Task: estimate the DFT (LDA) result for ZrS2 (P-3m1) (-1.5% biaxial strain in the (0001) plane, other dimensions held).
Answer: electron effective mass 0.45 m0

Task: estimate the optB88-vdW result for orthorhombic carbon (Fmmm, no. 69) (+2% [100] uniaxial strain).
Answer: lowest ω_opt(Γ) (< 0 if imaginary) 844.5 cm^-1